Computed values

CuTeF$_{6}$ (P$\bar{1}$) | DFT (r2SCAN) | electron DOS mass m$_{de}$ 3.4 mₑ | effective DOS N$_{c}$ (T = 300 K) 1.6e+20 cm^-3 | spacing of the two lowest conduction bands in the spin channel of the CBM 3.05 eV | hole effective mass m$_{p}$* 1.3 mₑ | valence band DOS mass 1.7 mₑ | VB effective density of states at 300 K 5.5e+19 cm^-3
NiSiO$_{3}$ (C2/c) | r2SCAN+U | electron DOS mass m$_{de}$ 19 mₑ | effective DOS N$_{c}$ (T = 300 K) 2e+21 cm^-3 | spacing of the two lowest conduction bands in the spin channel of the CBM 0.00 eV | hole effective mass m$_{p}$* 3.2 mₑ | valence band DOS mass 4.3 mₑ | VB effective density of states at 300 K 2.2e+20 cm^-3
Sr$_{2}$OSe (P4/nmm) | r2SCAN+rVV10 | electron DOS mass m$_{de}$ 0.51 mₑ | effective DOS N$_{c}$ (T = 300 K) 9e+18 cm^-3 | energy separation to the next conduction band 0.38 eV | hole effective mass m$_{p}$* 1.1 mₑ | valence band DOS mass 4.5 mₑ | VB effective density of states at 300 K 2.4e+20 cm^-3
BiLaO$_{2}$S (P3m1) | DFT (r2SCAN) | electron DOS mass m$_{de}$ 2.0 mₑ | effective DOS N$_{c}$ (T = 300 K) 7.2e+19 cm^-3 | energy separation to the next conduction band 1.24 eV | hole effective mass m$_{p}$* 1.2 mₑ | valence band DOS mass 2.7 mₑ | VB effective density of states at 300 K 1.1e+20 cm^-3
PmRb$_{3}$F$_{6}$ (P2$_{1}$/c) | DFT (r2SCAN) | electron DOS mass m$_{de}$ 0.54 mₑ | effective DOS N$_{c}$ (T = 300 K) 9.9e+18 cm^-3 | energy separation to the next conduction band 1.51 eV | hole effective mass m$_{p}$* 19 mₑ | valence band DOS mass 37 mₑ | VB effective density of states at 300 K 5.6e+21 cm^-3
ErHPo (P$\bar{6}$m2) | DFT (r2SCAN) | electron DOS mass m$_{de}$ 1.2 mₑ | effective DOS N$_{c}$ (T = 300 K) 3.4e+19 cm^-3 | energy separation to the next conduction band 0.00 eV | hole effective mass m$_{p}$* 0.26 mₑ | valence band DOS mass 0.30 mₑ | VB effective density of states at 300 K 4e+18 cm^-3
GaInZn$_{4}$O$_{7}$ (P6$_{3}$/mmc) | DFT (r2SCAN) | electron DOS mass m$_{de}$ 0.23 mₑ | effective DOS N$_{c}$ (T = 300 K) 2.7e+18 cm^-3 | energy separation to the next conduction band 0.14 eV | hole effective mass m$_{p}$* 2.4 mₑ | valence band DOS mass 4.6 mₑ | VB effective density of states at 300 K 2.5e+20 cm^-3
NpOAt (P4/nmm) | r2SCAN+rVV10 | electron DOS mass m$_{de}$ 11 mₑ | effective DOS N$_{c}$ (T = 300 K) 8.8e+20 cm^-3 | spacing of the two lowest conduction bands in the spin channel of the CBM 0.02 eV | hole effective mass m$_{p}$* 9.6 mₑ | valence band DOS mass 15 mₑ | VB effective density of states at 300 K 1.5e+21 cm^-3
UPb$_{3}$Na$_{2}$Te$_{6}$ (C2/m) | r2SCAN+rVV10 | electron DOS mass m$_{de}$ 10 mₑ | effective DOS N$_{c}$ (T = 300 K) 8e+20 cm^-3 | spacing of the two lowest conduction bands in the spin channel of the CBM 0.03 eV | hole effective mass m$_{p}$* 0.56 mₑ | valence band DOS mass 0.52 mₑ | VB effective density of states at 300 K 9.4e+18 cm^-3
MgZnMnO4 (Imma) | r2SCAN+U | electron DOS mass m$_{de}$ 2.1 mₑ | effective DOS N$_{c}$ (T = 300 K) 7.9e+19 cm^-3 | spacing of the two lowest conduction bands in the spin channel of the CBM 0.00 eV | hole effective mass m$_{p}$* 2.3 mₑ | valence band DOS mass 4.9 mₑ | VB effective density of states at 300 K 2.7e+20 cm^-3
AgPdAs2O7 (C2) | DFT (r2SCAN) | electron DOS mass m$_{de}$ 4.9 mₑ | effective DOS N$_{c}$ (T = 300 K) 2.8e+20 cm^-3 | spacing of the two lowest conduction bands in the spin channel of the CBM 0.39 eV | hole effective mass m$_{p}$* 4.2 mₑ | valence band DOS mass 6.4 mₑ | VB effective density of states at 300 K 4e+20 cm^-3
CsH$_{2}$I (Pmmn) | r2SCAN+rVV10 | electron DOS mass m$_{de}$ 1.4 mₑ | effective DOS N$_{c}$ (T = 300 K) 4.3e+19 cm^-3 | energy separation to the next conduction band 0.38 eV | hole effective mass m$_{p}$* 2.7 mₑ | valence band DOS mass 7.1 mₑ | VB effective density of states at 300 K 4.8e+20 cm^-3
Li$_{3}$P$_{7}$ (P2$_{1}$2$_{1}$2$_{1}$) | DFT (r2SCAN) | electron DOS mass m$_{de}$ 2.6 mₑ | effective DOS N$_{c}$ (T = 300 K) 1e+20 cm^-3 | energy separation to the next conduction band 0.00 eV | hole effective mass m$_{p}$* 1.8 mₑ | valence band DOS mass 2.0 mₑ | VB effective density of states at 300 K 7e+19 cm^-3
K$_{5}$PPo (P4/mmm) | r2SCAN+rVV10 | electron DOS mass m$_{de}$ 0.20 mₑ | effective DOS N$_{c}$ (T = 300 K) 2.2e+18 cm^-3 | energy separation to the next conduction band 0.93 eV | hole effective mass m$_{p}$* 2.7 mₑ | valence band DOS mass 11 mₑ | VB effective density of states at 300 K 9.5e+20 cm^-3
Mg30MnFeO32 (P4/mmm) | r2SCAN+U | electron DOS mass m$_{de}$ 3.5 mₑ | effective DOS N$_{c}$ (T = 300 K) 1.6e+20 cm^-3 | spacing of the two lowest conduction bands in the spin channel of the CBM 0.00 eV | separation between the spin-up and spin-down conduction band minima 0.03 eV | valence band DOS mass 13 mₑ | VB effective density of states at 300 K 1.2e+21 cm^-3
PuAg$_{3}$Cl$_{6}$ (R$\bar{3}$) | r2SCAN+rVV10 | electron DOS mass m$_{de}$ 13 mₑ | effective DOS N$_{c}$ (T = 300 K) 1.2e+21 cm^-3 | spacing of the two lowest conduction bands in the spin channel of the CBM 0.00 eV | separation between the spin-up and spin-down conduction band minima 1.23 eV | valence band DOS mass 20 mₑ | VB effective density of states at 300 K 2.2e+21 cm^-3
SnGaRbF$_{6}$ (P3) | DFT (r2SCAN) | electron DOS mass m$_{de}$ 2.1 mₑ | effective DOS N$_{c}$ (T = 300 K) 7.7e+19 cm^-3 | energy separation to the next conduction band 1.11 eV | hole effective mass m$_{p}$* 2.6 mₑ | valence band DOS mass 5.4 mₑ | VB effective density of states at 300 K 3.1e+20 cm^-3
Cr$_{2}$Ag$_{2}$O$_{7}$ (P$\bar{1}$) | DFT (r2SCAN) | electron DOS mass m$_{de}$ 6.0 mₑ | effective DOS N$_{c}$ (T = 300 K) 3.7e+20 cm^-3 | energy separation to the next conduction band 0.03 eV | hole effective mass m$_{p}$* 5.5 mₑ | valence band DOS mass 6.5 mₑ | VB effective density of states at 300 K 4.2e+20 cm^-3
TaGdCa$_{2}$O$_{6}$ (Pc) | DFT (r2SCAN) | electron DOS mass m$_{de}$ 2.8 mₑ | effective DOS N$_{c}$ (T = 300 K) 1.2e+20 cm^-3 | spacing of the two lowest conduction bands in the spin channel of the CBM 0.03 eV | separation between the spin-up and spin-down conduction band minima 0.27 eV | hole effective mass m$_{p}$* 7.1 mₑ | valence band DOS mass 8.5 mₑ
AgAsF6 (Fm-3m) | DFT (r2SCAN) | electron DOS mass m$_{de}$ 0.58 mₑ | effective DOS N$_{c}$ (T = 300 K) 1.1e+19 cm^-3 | energy separation to the next conduction band 4.37 eV | hole effective mass m$_{p}$* 4.0 mₑ | valence band DOS mass 16 mₑ | VB effective density of states at 300 K 1.6e+21 cm^-3
RbGeON (Pca21) | DFT (r2SCAN) | electron DOS mass m$_{de}$ 0.35 mₑ | effective DOS N$_{c}$ (T = 300 K) 5.1e+18 cm^-3 | energy separation to the next conduction band 1.96 eV | hole effective mass m$_{p}$* 3.8 mₑ | valence band DOS mass 5.5 mₑ | VB effective density of states at 300 K 3.2e+20 cm^-3
K$_{4}$H$_{3}$F (Pm$\bar{3}$m) | DFT (r2SCAN) | electron DOS mass m$_{de}$ 0.53 mₑ | effective DOS N$_{c}$ (T = 300 K) 9.6e+18 cm^-3 | energy separation to the next conduction band 0.53 eV | hole effective mass m$_{p}$* 1.9 mₑ | valence band DOS mass 4.3 mₑ | VB effective density of states at 300 K 2.2e+20 cm^-3
SnSr$_{4}$Se$_{5}$ (I4) | r2SCAN+rVV10 | electron DOS mass m$_{de}$ 1.2 mₑ | effective DOS N$_{c}$ (T = 300 K) 3.4e+19 cm^-3 | energy separation to the next conduction band 0.46 eV | hole effective mass m$_{p}$* 0.57 mₑ | valence band DOS mass 3.4 mₑ | VB effective density of states at 300 K 1.5e+20 cm^-3
VCsCl$_{3}$ (P6$_{3}$/mmc) | r2SCAN+U+rVV10 | electron DOS mass m$_{de}$ 4.7 mₑ | effective DOS N$_{c}$ (T = 300 K) 2.5e+20 cm^-3 | spacing of the two lowest conduction bands in the spin channel of the CBM 0.00 eV | hole effective mass m$_{p}$* 14 mₑ | valence band DOS mass 16 mₑ | VB effective density of states at 300 K 1.5e+21 cm^-3
Pt$_{2}$SrS$_{4}$ (P2$_{1}$/m) | DFT (r2SCAN) | electron DOS mass m$_{de}$ 0.90 mₑ | effective DOS N$_{c}$ (T = 300 K) 2.1e+19 cm^-3 | energy separation to the next conduction band 0.60 eV | hole effective mass m$_{p}$* 1.3 mₑ | valence band DOS mass 3.3 mₑ | VB effective density of states at 300 K 1.5e+20 cm^-3
CsVCl14 (C2) | r2SCAN+rVV10 | electron DOS mass m$_{de}$ 16 mₑ | effective DOS N$_{c}$ (T = 300 K) 1.7e+21 cm^-3 | spacing of the two lowest conduction bands in the spin channel of the CBM 0.22 eV | hole effective mass m$_{p}$* 29 mₑ | hole eff. mass (in-plane) 20 mₑ | valence band DOS mass 11 mₑ
C$_{4}$H$_{8}$ClN$_{3}$O (P2$_{1}$/c) | r2SCAN+rVV10 | electron DOS mass m$_{de}$ 5.1 mₑ | effective DOS N$_{c}$ (T = 300 K) 2.9e+20 cm^-3 | energy separation to the next conduction band 0.00 eV | hole effective mass m$_{p}$* 8.2 mₑ | valence band DOS mass 7.7 mₑ | VB effective density of states at 300 K 5.3e+20 cm^-3
In$_{2}$ZnMgF$_{6}$ (Fm$\bar{3}$m) | DFT (r2SCAN) | electron DOS mass m$_{de}$ 1.1 mₑ | effective DOS N$_{c}$ (T = 300 K) 2.8e+19 cm^-3 | energy separation to the next conduction band 1.31 eV | hole effective mass m$_{p}$* 1.6 mₑ | valence band DOS mass 3.6 mₑ | VB effective density of states at 300 K 1.7e+20 cm^-3
GaCdNaF6 (P-31c) | DFT (r2SCAN) | electron DOS mass m$_{de}$ 0.51 mₑ | effective DOS N$_{c}$ (T = 300 K) 9.1e+18 cm^-3 | energy separation to the next conduction band 1.75 eV | hole effective mass m$_{p}$* 3.6 mₑ | valence band DOS mass 13 mₑ | VB effective density of states at 300 K 1.1e+21 cm^-3
Ra2TaMoO6 (Fm-3m) | r2SCAN+U | electron DOS mass m$_{de}$ 1.6 mₑ | effective DOS N$_{c}$ (T = 300 K) 5e+19 cm^-3 | spacing of the two lowest conduction bands in the spin channel of the CBM 0.70 eV | hole effective mass m$_{p}$* 1.8 mₑ | valence band DOS mass 3.2 mₑ | VB effective density of states at 300 K 1.5e+20 cm^-3
InNiLa$_{2}$O$_{6}$ (P2$_{1}$/c) | r2SCAN+U | electron DOS mass m$_{de}$ 3.6 mₑ | effective DOS N$_{c}$ (T = 300 K) 1.7e+20 cm^-3 | spacing of the two lowest conduction bands in the spin channel of the CBM 0.00 eV | separation between the spin-up and spin-down conduction band minima 1.55 eV | hole effective mass m$_{p}$* 1.2 mₑ | valence band DOS mass 0.99 mₑ
LiAgCu2O2 (Ibam) | DFT (r2SCAN) | electron DOS mass m$_{de}$ 1.7 mₑ | effective DOS N$_{c}$ (T = 300 K) 5.4e+19 cm^-3 | energy separation to the next conduction band 0.04 eV | hole effective mass m$_{p}$* 1.4 mₑ | valence band DOS mass 2.4 mₑ | VB effective density of states at 300 K 9.2e+19 cm^-3